Relaxed structures from a DFT study of Mg in place of Al paired with a vacancy of N at the 180° domain wall on (11-20) in wurtzite AlN

They can include metastable forms and reference structures, such as a clean host or a free molecule. Learned potentials proposed many of the starting structures, and made any amorphous part.

The defect with the wall at one place (Al119MgN119, charge +2), relaxed in r2SCAN+rVV10:
239
Lattice="9.9454 0 0 0 10.7515 0 -0.0003 2.6871 23.3518" pbc="T T T"
N 2.789 2.963 0.819
Al 4.703 2.975 0.827
N 7.761 2.964 0.82
Al 9.675 2.974 0.828
N 0.304 4.735 0.824
Al 2.218 4.724 0.829
N 5.275 4.737 0.821
Al 7.189 4.726 0.828
N 2.789 8.338 0.822
Al 4.704 8.349 0.83
N 7.761 8.34 0.821
Al 9.676 8.35 0.832
N 0.306 10.11 0.83
Al 2.22 10.1 0.831
N 5.274 10.111 0.825
Al 7.189 10.101 0.831
Al 4.691 0.27 2.347
N 0.315 2.053 2.349
Al 2.204 2.056 2.344
N 5.287 2.054 2.349
Al 7.177 2.056 2.344
Al 4.691 5.645 2.345
Al 9.663 5.645 2.346
Al 2.204 7.431 2.346
Al 7.177 7.432 2.345
Al 9.663 11.021 2.348
N 2.802 0.272 2.352
N 7.774 0.272 2.352
N 2.801 5.647 2.351
N 7.774 5.648 2.35
N 0.315 7.428 2.353
N 5.288 7.429 2.352
N 2.797 2.956 3.898
Al 4.693 2.958 3.891
N 7.77 2.956 3.898
Al 9.666 2.957 3.89
N 0.311 4.747 3.9
Al 2.207 4.746 3.893
N 5.283 4.747 3.9
Al 7.18 4.746 3.893
N 2.797 8.331 3.9
Al 4.694 8.333 3.894
N 7.77 8.331 3.9
Al 9.666 8.332 3.894
N 0.311 10.122 3.902
Al 2.207 10.121 3.894
N 5.284 10.123 3.901
Al 7.18 10.121 3.894
N 0.315 2.054 5.444
Al 2.205 2.057 5.441
N 5.287 2.055 5.446
Al 7.176 2.057 5.439
N 2.802 5.649 5.448
Al 4.691 5.648 5.442
N 7.775 5.649 5.447
Al 9.663 5.648 5.441
N 0.316 7.43 5.448
Al 2.205 7.433 5.443
N 5.288 7.431 5.448
Al 7.177 7.433 5.442
N 2.802 11.025 5.448
Al 4.691 11.023 5.442
N 7.774 11.025 5.449
Al 9.663 11.022 5.442
Al 9.671 2.98 6.945
N 2.789 2.966 6.978
Al 4.706 2.981 6.954
N 7.759 2.967 6.975
N 0.303 4.739 6.979
Al 2.22 4.728 6.959
N 5.276 4.742 6.979
Al 7.19 4.73 6.959
N 2.79 8.34 6.979
N 7.762 8.341 6.978
Al 4.706 8.354 6.96
Al 9.675 8.353 6.956
N 0.304 10.114 6.977
Al 2.22 10.101 6.957
N 5.276 10.116 6.979
Al 7.191 10.102 6.959
Al 2.9 2.037 8.589
Al 7.861 2.039 8.589
N 9.775 2.045 8.59
N 4.81 2.054 8.603
Al 0.408 5.674 8.589
N 2.32 5.653 8.61
Al 5.381 5.67 8.596
N 7.296 5.655 8.608
Al 2.896 7.415 8.597
N 4.808 7.43 8.609
Al 7.864 7.419 8.598
N 9.779 7.432 8.607
Al 0.408 11.038 8.59
N 2.322 11.03 8.607
Al 5.382 11.041 8.595
N 7.295 11.03 8.609
Al 0.428 2.969 10.052
N 2.311 2.962 10.142
Al 5.411 2.968 10.095
N 7.3 2.962 10.139
N 4.806 4.746 10.141
N 9.779 4.746 10.14
Al 2.919 4.752 10.116
Al 7.883 4.752 10.117
Al 0.429 8.349 10.102
N 2.317 8.337 10.139
Al 5.401 8.339 10.115
N 7.288 8.343 10.138
Al 2.92 10.116 10.105
N 4.807 10.125 10.139
Al 7.887 10.124 10.116
N 9.778 10.133 10.142
Al 2.948 2.037 11.639
Al 0.426 5.699 11.64
N 4.822 2.059 11.666
Al 7.881 2.063 11.675
N 9.79 2.064 11.678
N 2.318 5.644 11.691
N 7.307 5.647 11.689
Al 5.41 5.661 11.666
Al 2.921 7.442 11.674
N 4.814 7.442 11.685
Al 7.874 7.447 11.675
N 9.773 7.457 11.669
Al 0.448 11.02 11.664
N 2.335 11.021 11.682
Al 5.418 11.015 11.667
N 7.314 11.027 11.695
Al 0.592 3.167 12.892
N 2.373 2.952 13.244
Al 5.376 3.008 13.153
N 7.296 2.975 13.223
Al 2.944 4.805 13.249
N 4.818 4.773 13.236
Al 7.881 4.77 13.243
N 9.793 4.776 13.235
Al 0.431 8.3 13.206
N 2.324 8.342 13.238
Al 5.413 8.317 13.232
N 7.309 8.342 13.241
Al 2.948 10.11 13.194
N 4.822 10.116 13.224
Al 7.883 10.129 13.235
N 9.794 10.139 13.234
Al 3.004 2.066 14.803
N 4.989 2.056 14.78
Al 7.204 2.071 14.812
Al 0.438 5.68 14.813
N 2.334 5.66 14.792
Al 5.411 5.665 14.803
N 7.298 5.654 14.784
Al 7.889 7.446 14.8
Al 2.922 7.451 14.803
N 4.816 7.452 14.794
N 9.793 7.475 14.78
Al 0.589 10.63 14.809
Al 5.374 10.921 14.801
N 2.373 11.028 14.791
N 7.294 10.996 14.801
N 2.489 2.941 16.322
N 9.742 4.879 16.332
N 2.315 8.338 16.349
N 7.285 2.977 16.384
Al 2.932 4.772 16.357
N 4.823 4.788 16.353
Al 7.885 4.783 16.361
Al 0.421 8.284 16.394
Al 5.409 8.314 16.372
N 7.307 8.332 16.352
Al 2.94 10.108 16.412
N 4.814 10.113 16.364
Al 7.878 10.122 16.378
N 9.787 10.121 16.366
Al 5.341 3.009 16.45
Mg 0.501 3.065 16.551
N 2.312 5.641 17.898
N 7.286 5.65 17.914
Al 0.409 5.663 17.927
Al 5.398 5.659 17.938
Al 2.907 7.431 17.927
N 4.802 7.443 17.909
Al 7.875 7.437 17.932
N 9.771 7.45 17.932
N 2.325 11.012 17.914
Al 5.404 11.01 17.941
N 7.289 11.005 17.906
Al 2.928 12.799 17.936
N 4.819 12.798 17.938
Al 7.881 12.796 17.949
Al 0.428 11.012 17.965
N 9.736 12.736 18.006
Al 0.406 2.937 19.503
N 2.309 2.949 19.455
Al 5.394 2.959 19.499
N 7.282 2.956 19.473
Al 2.897 4.742 19.468
N 4.795 4.746 19.458
Al 7.876 4.744 19.473
N 9.775 4.739 19.455
Al 0.422 8.326 19.495
N 2.318 8.325 19.462
Al 5.39 8.332 19.48
N 7.284 8.329 19.465
Al 2.907 10.114 19.487
N 4.8 10.12 19.467
Al 7.88 10.115 19.481
N 9.776 10.102 19.48
Al 0.417 5.637 21.027
N 2.306 5.641 21.007
Al 5.39 5.643 21.027
N 7.279 5.644 21.01
Al 2.905 7.424 21.029
N 4.793 7.426 21.012
Al 7.876 7.427 21.029
N 9.765 7.419 21.019
Al 0.415 11.016 21.039
N 2.306 11.02 21.014
Al 5.391 11.021 21.033
N 7.28 11.021 21.012
Al 2.901 12.805 21.03
N 4.789 12.803 21.02
Al 7.877 12.806 21.037
N 9.764 12.799 21.041
N 2.316 2.962 22.544
N 7.285 2.964 22.547
Al 2.888 4.724 22.543
N 4.802 4.736 22.541
Al 7.859 4.724 22.544
N 9.774 4.734 22.543
Al 0.401 8.345 22.549
N 2.316 8.336 22.541
Al 5.375 8.348 22.545
N 7.288 8.338 22.542
Al 2.888 10.098 22.547
N 4.802 10.11 22.543
Al 7.861 10.099 22.547
N 9.775 10.106 22.549
Al 0.402 2.974 22.559
Al 5.372 2.974 22.551

The defect with the wall at one place (Al119MgN119, charge +2), relaxed in r2SCAN+rVV10:
239
Lattice="9.9454 0 0 0 10.7515 0 -0.0003 2.6871 23.3518" pbc="T T T"
N 2.805 2.967 0.815
Al 4.718 2.979 0.801
N 7.779 2.968 0.813
Al 9.692 2.975 0.796
N 0.325 4.734 0.795
Al 2.24 4.728 0.795
N 5.29 4.743 0.809
Al 7.201 4.726 0.795
N 2.804 8.344 0.814
N 7.78 8.342 0.816
Al 4.719 8.359 0.802
Al 9.693 8.363 0.794
N 0.321 10.121 0.812
Al 2.237 10.108 0.804
N 5.292 10.119 0.815
Al 7.204 10.104 0.802
N 2.812 0.281 2.344
Al 4.7 0.276 2.321
N 7.784 0.275 2.345
Al 9.671 0.287 2.308
N 0.322 2.07 2.348
Al 2.213 2.061 2.322
N 5.293 2.062 2.345
Al 7.18 2.053 2.311
N 2.8 5.651 2.345
Al 4.689 5.657 2.301
N 7.789 5.651 2.348
Al 9.672 5.658 2.258
N 0.321 7.435 2.346
Al 2.217 7.441 2.323
N 5.294 7.435 2.347
Al 7.181 7.441 2.322
Al 7.152 4.726 3.845
Al 9.674 8.387 3.846
N 2.786 2.965 3.901
Al 4.682 2.953 3.873
N 7.765 2.958 3.888
Al 9.651 2.958 3.87
N 5.278 4.748 3.872
N 0.31 4.753 3.884
Al 2.219 4.751 3.881
N 2.793 8.336 3.895
Al 4.69 8.35 3.873
N 7.782 8.333 3.897
N 0.326 10.146 3.875
Al 2.226 10.136 3.881
N 5.286 10.13 3.891
Al 7.179 10.131 3.879
Al 9.508 5.855 5.098
Al 7.152 2.047 5.4
N 0.306 2.076 5.44
Al 2.216 2.066 5.441
N 5.277 2.053 5.431
N 2.803 5.663 5.429
Al 4.723 5.697 5.36
N 0.307 7.465 5.441
Al 2.218 7.459 5.45
N 5.282 7.462 5.442
N 2.791 11.03 5.447
Al 4.687 11.005 5.439
N 7.776 11.03 5.444
Al 9.669 10.989 5.413
N 7.727 5.641 5.45
Al 7.156 7.493 5.455
Al 9.51 2.567 7.016
N 2.805 2.933 7.007
Al 4.725 2.859 7.007
N 7.726 2.965 6.997
N 5.11 4.745 6.987
Al 2.895 4.759 7.019
Al 7.096 4.754 7.01
N 2.801 8.343 6.99
N 7.766 8.348 6.999
Al 4.689 8.353 7.009
Al 9.661 8.368 7.019
Al 2.21 10.134 7.006
N 5.283 10.14 7.001
Al 7.178 10.14 7.009
N 0.306 10.163 6.987
N 7.611 5.63 8.528
N 0.357 7.568 8.539
N 5.286 2.05 8.571
Al 7.16 2.045 8.619
N 0.313 2.058 8.572
Al 2.221 2.059 8.585
N 2.814 5.665 8.59
Al 2.215 7.472 8.568
N 5.276 7.477 8.56
Al 7.167 7.46 8.563
N 2.793 11.02 8.558
Al 4.691 11.003 8.578
N 7.785 11.026 8.556
Al 9.678 10.972 8.6
Al 4.758 5.697 8.656
Mg 9.598 5.754 8.758
N 2.811 2.943 10.113
Al 4.696 2.947 10.147
N 7.774 2.949 10.12
N 5.281 4.735 10.144
Al 7.172 4.736 10.142
N 2.814 8.338 10.12
Al 4.702 8.348 10.144
N 7.787 8.329 10.104
Al 9.69 8.352 10.134
N 0.328 10.138 10.138
Al 2.225 10.125 10.139
N 5.298 10.131 10.116
Al 7.192 10.12 10.134
Al 9.671 2.949 10.172
N 0.363 4.673 10.213
Al 2.219 4.733 10.156
N 0.324 2.039 11.686
Al 2.219 2.052 11.688
N 5.299 2.058 11.673
Al 7.193 2.051 11.694
N 2.818 5.645 11.679
Al 4.705 5.647 11.705
N 7.791 5.638 11.661
Al 9.694 5.625 11.709
N 0.325 7.427 11.661
Al 2.224 7.433 11.679
N 5.304 7.434 11.664
Al 7.203 7.431 11.675
N 2.816 11.018 11.672
Al 4.71 11.02 11.686
N 7.782 11.013 11.669
Al 9.678 11.015 11.701
N 2.819 2.959 13.218
Al 4.708 2.958 13.239
N 7.794 2.958 13.22
Al 9.684 2.954 13.245
N 0.336 4.736 13.248
Al 2.223 4.743 13.243
N 5.311 4.74 13.227
Al 7.199 4.742 13.236
N 2.821 8.333 13.216
Al 4.71 8.332 13.233
N 7.794 8.33 13.213
Al 9.683 8.326 13.233
N 0.334 10.108 13.225
Al 2.224 10.116 13.236
N 5.306 10.115 13.218
Al 7.195 10.113 13.236
N 5.298 2.047 14.75
N 0.326 7.423 14.749
N 5.298 7.425 14.747
Al 7.212 7.413 14.749
N 2.812 11.027 14.748
N 7.784 11.025 14.747
N 0.325 2.043 14.755
Al 2.239 2.036 14.753
Al 7.212 2.035 14.753
N 2.815 5.653 14.753
Al 4.728 5.663 14.757
N 7.784 5.651 14.751
Al 9.698 5.663 14.765
Al 2.24 7.413 14.751
Al 4.725 11.037 14.751
Al 9.699 11.034 14.755
Al 0.424 2.975 16.389
N 2.339 2.965 16.379
Al 5.397 2.974 16.387
N 7.311 2.962 16.379
Al 2.912 4.726 16.389
N 4.827 4.736 16.382
Al 7.88 4.725 16.389
N 9.795 4.735 16.388
N 2.339 8.34 16.378
N 7.312 8.339 16.377
Al 0.425 8.351 16.386
Al 5.397 8.351 16.385
Al 2.911 10.102 16.386
N 4.826 10.113 16.379
Al 7.882 10.101 16.387
N 9.797 10.111 16.382
Al 0.437 5.646 17.906
N 2.327 5.649 17.91
Al 5.41 5.646 17.905
N 7.299 5.649 17.91
Al 2.924 7.433 17.902
N 4.813 7.43 17.907
Al 7.896 7.432 17.902
N 9.786 7.429 17.907
Al 0.437 11.021 17.903
N 2.327 11.024 17.908
Al 5.41 11.022 17.903
N 7.299 11.024 17.908
Al 2.924 12.808 17.903
N 4.813 12.805 17.91
Al 7.896 12.807 17.904
N 9.786 12.804 17.911
Al 0.434 8.333 19.447
Al 5.407 8.334 19.449
Al 0.434 2.957 19.451
N 2.33 2.956 19.457
Al 5.407 2.958 19.451
N 7.303 2.956 19.457
Al 2.92 4.746 19.452
N 4.817 4.748 19.459
Al 7.893 4.746 19.451
N 9.789 4.747 19.46
N 2.331 8.332 19.456
N 7.303 8.332 19.456
Al 2.921 10.123 19.451
N 4.817 10.124 19.458
Al 7.893 10.122 19.451
N 9.79 10.123 19.458
Al 0.437 5.647 21
Al 5.409 5.648 21
N 2.326 5.651 21.006
N 7.299 5.65 21.005
Al 2.925 7.434 20.997
N 4.813 7.432 21.003
Al 7.896 7.433 20.998
N 9.785 7.431 21.001
Al 0.437 11.024 20.998
N 2.326 11.026 21.005
Al 5.409 11.024 21
N 7.299 11.025 21.005
Al 2.923 12.81 21
N 4.812 12.807 21.006
Al 7.895 12.809 21
N 9.784 12.806 21.006
Al 0.425 2.978 22.514
N 2.339 2.966 22.535
Al 5.394 2.979 22.517
N 7.31 2.965 22.537
Al 2.909 4.727 22.517
N 4.824 4.741 22.536
Al 7.88 4.726 22.515
N 9.796 4.739 22.535
N 2.342 8.343 22.533
N 7.311 8.342 22.535
Al 0.429 8.357 22.503
Al 5.394 8.357 22.512
Al 2.91 10.107 22.516
N 4.825 10.119 22.537
Al 7.881 10.104 22.517
N 9.797 10.116 22.536

The defect with the wall at one place (Al119MgN119, charge +2), relaxed in r2SCAN+rVV10:
239
Lattice="9.9454 0 0 0 10.7515 0 -0.0003 2.6871 23.3518" pbc="T T T"
N 2.803 2.965 0.815
Al 4.716 2.976 0.809
N 7.776 2.966 0.816
Al 9.689 2.977 0.81
N 0.317 4.736 0.815
Al 2.231 4.727 0.81
N 5.289 4.737 0.815
Al 7.202 4.727 0.81
N 2.803 8.341 0.814
N 7.776 8.342 0.816
Al 4.717 8.351 0.808
Al 9.689 8.351 0.809
N 0.318 10.112 0.81
Al 2.231 10.102 0.805
N 5.289 10.112 0.811
Al 7.202 10.102 0.806
N 2.814 0.274 2.339
Al 4.703 0.272 2.318
N 7.787 0.274 2.34
Al 9.674 0.272 2.313
N 0.327 2.054 2.346
Al 2.217 2.057 2.325
N 5.3 2.055 2.344
Al 7.189 2.058 2.326
N 2.814 5.648 2.344
Al 4.703 5.646 2.326
N 7.787 5.648 2.344
Al 9.675 5.646 2.324
N 0.329 7.429 2.343
Al 2.218 7.431 2.323
N 5.301 7.429 2.342
Al 7.189 7.431 2.325
N 2.806 2.954 3.894
Al 4.703 2.96 3.873
N 7.782 2.955 3.895
Al 9.677 2.961 3.873
N 0.323 4.748 3.892
Al 2.219 4.745 3.875
N 5.295 4.747 3.893
Al 7.19 4.747 3.876
N 2.81 8.331 3.891
Al 4.707 8.331 3.872
N 7.784 8.333 3.892
Al 9.678 8.332 3.868
N 0.325 10.122 3.878
Al 2.221 10.12 3.864
N 5.295 10.122 3.884
Al 7.188 10.12 3.866
Al 2.22 2.062 5.43
N 5.293 2.058 5.441
Al 7.179 2.063 5.427
N 2.812 5.644 5.44
Al 4.704 5.646 5.428
N 7.785 5.65 5.439
Al 9.67 5.656 5.415
N 0.328 7.439 5.44
Al 2.218 7.421 5.417
N 5.306 7.43 5.435
Al 7.192 7.431 5.423
N 2.815 11.024 5.433
Al 4.704 11.028 5.405
N 7.781 11.026 5.436
Al 9.661 11.029 5.38
N 0.323 2.053 5.456
Al 4.71 2.989 6.945
Al 9.647 3.018 6.923
Al 4.734 8.338 6.942
Al 9.683 8.355 6.938
N 0.342 10.115 6.933
Al 2.291 10.061 6.918
Al 7.197 10.1 6.934
N 2.791 2.962 6.981
N 7.755 2.968 6.974
Al 2.229 4.731 6.953
N 5.281 4.746 6.974
Al 7.193 4.739 6.953
N 0.308 4.751 6.955
N 2.816 8.316 6.965
N 7.778 8.346 6.973
N 5.275 10.116 6.955
Al 0.548 11.277 8.281
Al 5.359 11.084 8.526
Al 2.929 2.093 8.628
N 4.819 2.075 8.606
Al 7.851 2.068 8.614
N 9.771 2.107 8.616
Al 0.396 5.636 8.577
Al 5.396 5.647 8.607
N 2.31 5.658 8.609
N 7.311 5.661 8.602
Al 2.932 7.391 8.573
N 4.824 7.417 8.593
Al 7.86 7.426 8.6
N 9.788 7.447 8.598
N 2.348 11.03 8.603
N 7.314 11.037 8.581
N 2.317 2.975 10.144
Al 5.402 2.981 10.149
N 7.28 2.973 10.133
Al 2.911 4.763 10.146
N 4.8 4.761 10.143
Al 7.881 4.759 10.143
N 9.775 4.79 10.134
Al 5.368 8.244 10.146
N 2.361 8.347 10.135
N 7.281 8.315 10.147
Al 2.989 10.133 10.143
N 4.965 10.12 10.124
Al 0.428 3.006 10.166
Al 0.58 7.958 10.154
Al 7.223 10.137 10.16
Al 2.925 2.086 11.708
N 4.815 2.103 11.701
Al 7.875 2.101 11.711
N 9.732 2.197 11.683
Al 0.413 5.605 11.742
Al 5.4 5.631 11.719
N 7.297 5.647 11.697
N 2.307 5.653 11.696
N 4.806 7.429 11.71
Al 7.87 7.436 11.725
N 9.779 7.442 11.711
N 2.482 11.008 11.668
N 7.277 11.044 11.73
Al 2.932 7.423 11.759
Al 5.331 11.074 11.792
Mg 0.496 11.137 11.9
N 2.305 2.957 13.246
Al 0.403 2.981 13.275
Al 5.391 2.975 13.284
N 7.279 2.966 13.262
Al 2.901 4.747 13.273
N 4.795 4.758 13.256
Al 7.869 4.753 13.278
N 9.765 4.768 13.278
Al 0.423 8.33 13.311
N 2.32 8.328 13.26
Al 5.398 8.325 13.286
N 7.283 8.321 13.252
Al 2.924 10.114 13.28
N 4.814 10.113 13.283
Al 7.875 10.111 13.296
N 9.73 10.053 13.352
Al 2.893 2.058 14.816
N 4.792 2.06 14.804
Al 7.872 2.06 14.821
N 9.771 2.054 14.802
Al 0.418 5.642 14.843
N 2.314 5.641 14.808
Al 5.386 5.646 14.827
N 7.28 5.646 14.811
Al 2.903 7.43 14.834
N 4.797 7.435 14.812
Al 7.877 7.431 14.828
N 9.772 7.418 14.825
N 2.306 11.016 14.8
Al 5.391 11.025 14.845
N 7.278 11.024 14.819
Al 0.402 11.004 14.85
Al 0.412 2.95 16.371
N 2.309 2.953 16.355
Al 5.385 2.955 16.37
N 7.282 2.955 16.358
Al 2.901 4.742 16.372
N 4.796 4.745 16.359
Al 7.872 4.744 16.372
N 9.769 4.738 16.366
Al 0.411 8.329 16.381
N 2.308 8.332 16.361
Al 5.387 8.333 16.375
N 7.283 8.333 16.359
Al 2.897 10.122 16.371
N 4.792 10.121 16.367
Al 7.873 10.123 16.378
N 9.768 10.118 16.388
Al 0.414 5.639 17.922
N 2.311 5.643 17.909
Al 5.387 5.642 17.918
N 7.283 5.644 17.91
Al 2.901 7.433 17.919
N 4.797 7.432 17.91
Al 7.873 7.433 17.919
N 9.769 7.428 17.916
Al 0.415 11.019 17.931
N 2.311 11.02 17.911
Al 5.385 11.019 17.923
N 7.281 11.02 17.915
Al 2.9 12.81 17.915
N 4.797 12.809 17.908
Al 7.872 12.809 17.917
N 9.769 12.807 17.911
Al 0.417 2.955 19.461
N 2.313 2.955 19.458
Al 5.39 2.956 19.46
N 7.286 2.955 19.46
Al 2.904 4.745 19.461
N 4.8 4.745 19.46
Al 7.876 4.745 19.462
N 9.772 4.744 19.464
Al 0.416 8.33 19.465
N 2.313 8.331 19.461
Al 5.39 8.331 19.462
N 7.286 8.331 19.461
Al 2.903 10.12 19.462
N 4.799 10.12 19.463
Al 7.876 10.121 19.464
N 9.772 10.119 19.469
Al 0.423 5.645 21.013
N 2.313 5.648 21.008
Al 5.396 5.645 21.011
N 7.285 5.648 21.008
Al 2.91 7.431 21.012
N 4.799 7.428 21.008
Al 7.882 7.431 21.012
N 9.771 7.427 21.011
Al 0.424 11.021 21.015
N 2.313 11.024 21.009
Al 5.396 11.021 21.012
N 7.285 11.024 21.01
Al 2.91 12.807 21.009
N 4.799 12.804 21.006
Al 7.882 12.807 21.01
N 9.772 12.804 21.007
Al 0.414 2.975 22.524
N 2.328 2.965 22.534
Al 5.386 2.975 22.524
N 7.3 2.965 22.535
Al 2.9 4.726 22.526
N 4.814 4.736 22.537
Al 7.872 4.726 22.527
N 9.787 4.736 22.539
Al 0.413 8.35 22.528
N 2.328 8.34 22.537
N 7.3 8.34 22.537
Al 5.385 8.35 22.527
Al 2.9 10.101 22.526
N 4.814 10.111 22.537
Al 7.872 10.101 22.528
N 9.786 10.11 22.539

The defect with the wall at one place (Al119MgN119, charge +2), relaxed in r2SCAN+rVV10:
239
Lattice="9.9454 0 0 0 10.7515 0 -0.0003 2.6871 23.3518" pbc="T T T"
N 2.806 2.966 0.816
Al 4.72 2.977 0.81
N 7.78 2.966 0.816
Al 9.693 2.977 0.809
N 0.321 4.737 0.816
Al 2.235 4.728 0.81
N 5.293 4.738 0.816
Al 7.206 4.728 0.81
N 2.807 8.343 0.814
N 7.78 8.343 0.816
Al 4.72 8.352 0.809
Al 9.693 8.351 0.809
N 0.321 10.112 0.811
Al 2.236 10.104 0.808
N 5.293 10.114 0.815
Al 7.206 10.103 0.809
N 2.82 0.275 2.344
Al 4.708 0.274 2.323
N 7.792 0.274 2.347
Al 9.681 0.274 2.313
N 0.332 2.055 2.346
Al 2.222 2.059 2.328
N 5.304 2.056 2.346
Al 7.193 2.059 2.326
N 2.819 5.65 2.345
Al 4.708 5.647 2.326
N 7.791 5.649 2.345
Al 9.68 5.646 2.324
N 0.333 7.429 2.343
Al 2.222 7.432 2.323
N 5.305 7.431 2.344
Al 7.194 7.432 2.324
N 2.813 2.958 3.896
Al 4.71 2.96 3.878
N 7.788 2.956 3.895
Al 9.683 2.963 3.873
N 0.329 4.75 3.892
Al 2.227 4.75 3.88
N 5.301 4.749 3.893
Al 7.196 4.747 3.878
N 2.817 8.334 3.888
Al 4.713 8.332 3.875
N 7.788 8.334 3.893
Al 9.683 8.33 3.871
N 0.335 10.118 3.878
Al 2.233 10.122 3.875
N 5.302 10.125 3.893
Al 7.196 10.121 3.874
N 0.326 2.061 5.447
Al 2.229 2.066 5.429
N 5.299 2.061 5.446
Al 7.193 2.066 5.425
N 2.814 5.648 5.446
Al 4.71 5.645 5.425
N 7.788 5.642 5.444
Al 9.683 5.654 5.415
N 0.329 7.445 5.444
Al 2.227 7.436 5.413
N 5.303 7.437 5.441
Al 7.196 7.427 5.417
N 2.809 11.023 5.449
Al 4.706 11.028 5.413
Al 9.689 11.029 5.37
N 7.797 11.022 5.455
N 2.81 2.956 7.002
Al 4.7 2.966 6.979
N 7.799 2.956 6.996
Al 9.686 3.006 6.956
Al 2.228 4.75 6.986
N 5.301 4.743 6.99
N 0.337 4.763 6.984
Al 7.187 4.751 6.982
Al 4.713 8.332 6.97
N 7.788 8.334 6.992
Al 9.669 8.33 6.971
N 2.823 8.354 6.974
N 0.332 10.121 6.988
Al 2.24 10.131 6.99
N 5.306 10.124 6.985
Al 7.176 10.097 6.951
Al 9.554 11.218 8.218
Al 2.252 2.047 8.535
N 0.319 2.076 8.524
N 5.288 2.064 8.524
Al 7.183 2.103 8.527
Al 4.716 5.646 8.513
Al 9.675 5.648 8.497
N 2.801 5.658 8.524
N 7.772 5.655 8.518
N 0.335 7.428 8.505
Al 2.284 7.42 8.464
N 5.274 7.421 8.515
Al 7.198 7.408 8.501
N 2.828 11.014 8.549
Al 4.719 11.069 8.468
N 7.775 11.016 8.572
N 7.318 8.338 10.142
N 5.041 10.128 10.12
Al 7.161 10.165 10.11
Al 0.415 3.017 10.179
N 2.327 2.974 10.155
Al 5.379 2.997 10.176
N 7.287 2.987 10.155
Al 2.896 4.741 10.171
Al 7.87 4.748 10.173
N 4.808 4.756 10.163
N 9.793 4.786 10.15
Al 0.523 7.995 10.202
Al 5.368 8.252 10.167
N 2.34 8.355 10.157
Al 2.992 10.108 10.173
Al 2.92 2.079 11.696
N 4.804 2.095 11.702
Al 7.877 2.096 11.701
N 9.728 2.187 11.679
Al 0.413 5.599 11.741
Al 5.396 5.633 11.712
N 2.299 5.654 11.696
N 7.287 5.66 11.696
N 4.792 7.429 11.705
Al 7.861 7.448 11.712
N 9.759 7.425 11.735
N 2.468 11.003 11.666
N 7.274 11.048 11.71
Al 2.919 7.421 11.751
Al 5.349 11.079 11.798
Mg 0.482 11.127 11.885
N 2.303 2.953 13.241
N 7.273 8.323 13.248
Al 0.4 2.976 13.271
Al 5.388 2.975 13.282
N 7.275 2.966 13.256
Al 2.898 4.743 13.273
N 4.792 4.759 13.253
Al 7.864 4.754 13.275
N 9.76 4.763 13.278
Al 0.416 8.327 13.321
N 2.312 8.324 13.259
Al 5.391 8.327 13.285
N 9.724 10.05 13.347
Al 2.914 10.111 13.28
N 4.806 10.114 13.278
Al 7.868 10.113 13.279
Al 2.889 2.057 14.813
N 4.788 2.06 14.802
Al 7.867 2.06 14.815
N 9.767 2.052 14.799
Al 0.413 5.638 14.842
N 2.309 5.638 14.807
Al 5.382 5.645 14.825
N 7.276 5.646 14.809
Al 2.898 7.427 14.833
N 4.792 7.434 14.81
Al 7.87 7.432 14.824
N 9.766 7.414 14.829
Al 0.397 11.003 14.846
N 2.301 11.015 14.799
Al 5.386 11.024 14.842
N 7.274 11.023 14.809
Al 0.409 2.948 16.368
N 2.306 2.951 16.353
Al 5.383 2.955 16.368
N 7.279 2.954 16.356
Al 2.898 4.74 16.37
N 4.793 4.744 16.358
Al 7.868 4.744 16.369
N 9.765 4.736 16.366
Al 0.407 8.328 16.383
N 2.305 8.33 16.36
Al 5.384 8.332 16.373
N 7.28 8.333 16.357
Al 2.893 10.121 16.37
N 4.789 10.121 16.364
Al 7.869 10.123 16.372
N 9.765 10.117 16.385
Al 0.412 5.638 17.921
N 2.309 5.642 17.908
Al 5.385 5.642 17.916
N 7.282 5.643 17.909
Al 2.898 7.432 17.919
N 4.795 7.432 17.91
Al 7.871 7.433 17.917
N 9.767 7.428 17.917
Al 0.413 11.018 17.929
N 2.309 11.019 17.91
Al 5.384 11.019 17.921
N 7.279 11.02 17.911
Al 2.898 12.809 17.914
N 4.795 12.809 17.908
Al 7.87 12.809 17.915
N 9.768 12.806 17.91
Al 0.416 2.955 19.46
N 2.313 2.955 19.458
Al 5.389 2.955 19.459
N 7.286 2.955 19.459
Al 2.903 4.745 19.46
N 4.799 4.745 19.46
Al 7.875 4.745 19.46
N 9.772 4.744 19.464
Al 0.416 8.33 19.465
N 2.313 8.33 19.461
Al 5.389 8.331 19.461
N 7.285 8.331 19.46
Al 2.903 10.12 19.461
N 4.799 10.12 19.462
Al 7.875 10.121 19.462
N 9.771 10.119 19.468
Al 0.424 5.644 21.012
N 2.314 5.648 21.008
Al 5.397 5.645 21.011
N 7.286 5.648 21.008
Al 2.911 7.431 21.011
N 4.8 7.428 21.009
Al 7.883 7.431 21.011
N 9.772 7.427 21.011
Al 0.425 11.021 21.014
N 2.314 11.024 21.008
Al 5.397 11.021 21.012
N 7.286 11.024 21.009
Al 2.911 12.807 21.009
N 4.8 12.805 21.007
Al 7.883 12.807 21.01
N 9.773 12.804 21.008
Al 0.416 2.975 22.524
N 2.331 2.966 22.536
Al 5.388 2.975 22.526
N 7.303 2.965 22.537
Al 2.902 4.727 22.527
N 4.816 4.737 22.538
Al 7.874 4.727 22.527
N 9.789 4.736 22.538
Al 0.415 8.35 22.528
N 2.33 8.341 22.538
N 7.302 8.341 22.538
Al 5.388 8.35 22.527
Al 2.902 10.102 22.526
N 4.816 10.112 22.538
Al 7.874 10.102 22.527
N 9.789 10.111 22.539
